(100) Se1 Si1 Zr1 surface (P4/nmm), 7.2 Å film by DFT-r2SCAN → electron affinity 4.65 eV
Sn2Ge2C (Cm), (010) surface, 3.9 Å film by PBEsol+D3(BJ) → electron affinity 3.94 eV